Simulation summary

With HSEsol, we obtain for a slab cut parallel to the (110) plane of Ni4Pd (roughly 8 Å in thickness, corresponding to a {210} face of the cubic parent) a magnetization M of 0.8 μB per atom.

Calculations on the point defect Pb(Bi) in rhombohedral BiCsSe2 [R-3m, No. 166] (1/7 substitution) with DFT-PBEsol yield a cell spin magnetic moment of 0.996 μB and a highest spin moment of any atom of 0.122 μB.

With TM, we obtain for the point defect V(As)^0 in tetragonal Pd5ZrAs [P4/mmm, No. 123] (calculated in a cell of 28 atoms) a mean density of states in a window of roughly ±0.4 eV centred on EF of 0.255 states/eV per atom.

Calculations on ZrTiSi2Te2 [P4mm] with DFT-r2SCAN (remark: doubtful: it relaxed to a cell whose proportions differ from the given one's by over 8%) yield a C33 of 27.48 GPa, a C44 of 16.08 GPa, a Voigt-Reuss-Hill Poisson ratio ν_VRH of 0.183, a longitudinal wave speed cL in a polycrystal of 3.906 km s⁻¹, a polycrystalline transverse sound velocity of 2.433 km s⁻¹ and a Debye characteristic temperature from elastic data of 284.5 K.

With r2SCAN+rVV10, we obtain for the point defect V(Se)^0 (next to 3 Pt) in trigonal PtTaS2Se2 [P3m1, No. 156] (calculated in a cell of 24 atoms) a mean density of states in a window of roughly ±0.4 eV centred on EF of 0.369 states/eV per atom.

Calculations on the point defect Tl(Al) in tetragonal Al4RhSrSi2 [P4/mmm, No. 123] (1/16 substitution) with DFT-PBEsol yield a substitution energy E_sub of 1.5 eV.

Calculations on the point defect Ca(Ga) (site 2 of 2) in monoclinic Ga4SrO7 [C2/c, No. 15] (1/8 substitution) with MS1 yield a cell spin magnetic moment of 1 μB and a highest spin moment of any atom of 0.657 μB.

With PET-MAD-S 1.6 (machine-learned potential), we obtain for a (1 0 0)-oriented surface of tetragonal Al3ZnPt4 [I4/mmm, No. 139] (film thickness 4.0 Å) a γ_surf of 1.6 J/m^2.

With HISS, we obtain for a (010) film of PtCoGe (about 9 Å thick (on the ordered crystal's own axes), with Ru for the outermost Co) a calculated energy band gap of 0.0 eV.

With DFT-r2SCAN, we obtain for a neutral Cu-on-Sn antisite in ZrCu2Sn [P63/mmc] (32-atom cell) an avg. 1NN radial relaxation around the defect (+ outward, − inward) of -0.146 angstrom and a displacement d_max of the most displaced host atom of 0.151 angstrom.

Calculations on the (001) surface of Y2GeSb [Cmcm] (8.2 Å film) with DFT-HSE06 yield a calculated energy band gap of 0.0 eV.

With DFT-HSE06, we obtain for a (1 0 0)-oriented surface of tetragonal PdTa [P4/nmm, No. 129] (film thickness 8.2 Å) (remark: doubtful: it includes the strain energy of another functional's geometry) a γ_surf of 2.8 J/m^2.